baddeleyite (ZrO2), lanthanum at the zirconium position, charge 0, spin 1/2, about C1 symmetry, nucleus: Zr with 7 O at 2.06 to 2.26 Å, 6.83 Å from the atom with the most spin | DD-PBE0 on HSE06 geometries (remark: a lower, rearranged state exists) | quadrupolar coupling constant of ⁹¹Zr: -22.2 MHz | net spin within the atom's Voronoi cell: 0.000 electrons